rev-vdW-DF2 predicts that Al(CH3)I2 on Mo(110) (remark: a bond is so stretched that an adsorbate may be little more than its pieces; a pose with a barely broken bond is lower; some starts fell apart, so it may be short-lived) has a change in zero-point vibrational energy (ZPVE) upon adsorption of 0.01 eV, a Bader charge on the adsorbate (net) of -0.38 e, a ΔΦ upon adsorption (1 adsorbate per 1.12 nm²) of -0.56 eV and a highest harmonic wavenumber of the adsorbate of 3014 cm⁻¹.